Simulation summary

orthorhombic Al3Ga5As8 (No. 38) was studied in r2SCAN meta-GGA, where its density equals 4.680 g/cm3, its avg. NN distance rNN equals 2.455 angstrom, its cell parameter a equals 4.012 angstrom, its b-axis length equals 16.05 angstrom, its cell parameter along the c axis equals 11.34 angstrom and its ⟨d⟩ from the As site to its 4 NNs equals 2.456 angstrom.
monoclinic ReNb2S6 (No. 8) was studied in r2SCAN+D3(BJ), where its density equals 5.645 g/cm3, its avg. NN distance rNN equals 2.405 angstrom, its cell parameter a equals 5.632 angstrom, its b-axis length equals 9.754 angstrom, its cell parameter along the c axis equals 6.323 angstrom and its lattice parameter β (conventional cell) equals 107.1 deg.